Computed values

[r²SCAN] C solute at the Σ5(310)[001] STGB in fcc Au, most stable site, one solute atom per 0.54 nm²: shortest C-Au distance from the solute = 2.03 angstrom, net atomic charge of the C solute (Bader) = -0.34 e, V_Voronoi of the C solute = 13.3 Å^3